First-principles data

zirconium lead oxide (ZrPbO$_4$) (I-4m2, tetragonal) by revTPSS (remark: doubtful: it includes the strain energy of another functional's geometry) => energy relative to the composition-weighted average of PbO$_2$ and ZrO$_2$ in their I41/amd forms 26.39 meV/atom